{"compound": "initial complex formed by RhCl3 and Si2H6 en route to Rh(SiH3)Cl2 and SiH3Cl via gas-phase silylation", "system": "in the singlet electronic state", "method": "ωB97M-V//ωB97X-D3(BJ)", "remark": "not checked against measurements; a ground state's spin is unsure", "enthalpy at 298 K relative to the separated reactants [kJ/mol]": -102.3}
{"compound": "intermediate of the gas-phase oxidative addition RhCp + Si2H6 → Rh(SiH3)2Cp", "system": "triplet spin state, new bonds formed and old bonds not yet broken", "method": "PBE0-D3(BJ)//ωB97X-D3(BJ)", "remark": "not checked against measurements", "enthalpy at 298 K relative to the separated reactants [kJ/mol]": -147.2}
{"compound": "intermediate of the gas-phase ligand exchange Ru(EtCp)(dmpd) + AlH3 → RuH(EtCp) + AlH2(dmpd)", "system": "singlet, with both the old and the new bonds; dmpd: 2,4-dimethylpentadienyl", "method": "ωB97M-V//ωB97X-D3(BJ)", "remark": "not checked against measurements", "enthalpy at 298 K relative to the separated reactants [kJ/mol]": -118.6}
{"compound": "gas-phase encounter complex of C6H5NH2 and SiF(OSiH3)3 leading to HF and Si(OSiH3)3(NHC6H5)", "system": "singlet; second reactant: a molecular model of a fluoride; surface modeled: silica", "method": "r2SCAN-D4//ωB97X-D3(BJ)", "remark": "not checked against measurements", "enthalpy at 298 K relative to the separated reactants [kJ/mol]": -30.9}
{"compound": "reactant complex of the gas-phase reaction HfCpCl3 + Si(NH2)4 → Hf(NHSi(NH2)3)Cl3 + CpH", "system": "singlet; second reactant: a molecular model of an amino group; surface modeled: silicon nitride", "method": "ωB97M-V//ωB97X-D3(BJ)", "remark": "not checked against measurements", "enthalpy at 298 K relative to the separated reactants [kJ/mol]": -130.6}
{"compound": "intermediate in the gas-phase ligand metathesis NbF5 + AlH(CH3)2 → NbHF4 + Al(CH3)2F", "system": "singlet, both breaking and forming bonds present", "method": "ωB97M-V//ωB97X-D3(BJ)", "remark": "not checked against measurements", "enthalpy at 298 K relative to the separated reactants [kJ/mol]": -133.6}
{"compound": "initial complex formed by RuF5 and Si2H6 en route to Ru(SiH3)F4 and SiH3F via gas-phase silylation", "system": "quartet electronic state", "method": "PBE0-D3(BJ)//ωB97X-D3(BJ)", "remark": "not checked against measurements", "enthalpy at 298 K relative to the separated reactants [kJ/mol]": -80.5}
{"compound": "the reactant complex of the gas-phase protolysis AlH(CH3)2 + N2H4 → Al(NH2NH)(CH3)2 + H2", "system": "singlet", "method": "ωB97M-V//ωB97X-D3(BJ)", "remark": "not checked against measurements", "enthalpy at 298 K relative to the separated reactants [kJ/mol]": -109.2}
{"compound": "the reactant complex of the gas-phase ligand exchange ScCp3 + AlH3 → ScHCp2 + AlH2Cp", "system": "singlet", "method": "ωB97M-V//ωB97X-D3(BJ)", "remark": "not checked against measurements", "enthalpy at 298 K relative to the separated reactants [kJ/mol]": -61.4}
{"compound": "the reactant complex of the gas-phase ligand exchange WOCl4 + Al(C2H5)3 → WO(C2H5)Cl3 + Al(C2H5)2Cl", "system": "singlet", "method": "r2SCAN-D4//ωB97X-D3(BJ)", "remark": "not checked against measurements", "enthalpy at 298 K relative to the separated reactants [kJ/mol]": -44.2}
{"compound": "association complex formed by MoO2I2 and Al(CH3)3 in the gas phase before they exchange ligands to yield MoO2(CH3)I and Al(CH3)2I", "system": "in the singlet electronic state", "method": "PBE0-D3(BJ)//ωB97X-D3(BJ)", "remark": "not checked against measurements", "enthalpy at 298 K relative to the separated reactants [kJ/mol]": -49.5}
{"compound": "association complex formed by MoCl5 and Zn(C2H5)2 in the gas phase before they exchange ligands to yield Mo(C2H5)Cl4 and Zn(C2H5)Cl", "system": "S = 1/2", "method": "ωB97M-V//ωB97X-D3(BJ)", "remark": "not checked against measurements", "enthalpy at 298 K relative to the separated reactants [kJ/mol]": -23.5}